DFT results

We ran r2SCAN+SOC on a (11-20)-oriented surface of Sb₃Te₂ (space group #166) (thickness t = 10.5 Å) and found that its density of states within about 0.2 eV of the Fermi energy is 0.421 states/eV per atom. When a neutral V_Ni center (next to 3 As and 2 O) in NiAsO₂ (space group #1) (32 atoms/cell) is calculated with r2SCAN meta-GGA (remark: not the ground state), the total magnetization of the cell is 7.992 μB and the largest atomic spin magnetic moment is 1.606 μB.